DFT results

At the HISS+SOC level, ZrNbN2 in Pmmn shows a calculated E_g of 0.00 eV.

According to LC-ωPBE, Na2ScInI4Br2 in P-1 has a calculated E_g of 7.39 eV.

According to r²SCAN, Sr2AuAs in R-3m has a calculated E_g of 0.49 eV.

According to HSEsol+SOC, Ta2CB in P-3m1 has a calculated E_g of 0.00 eV.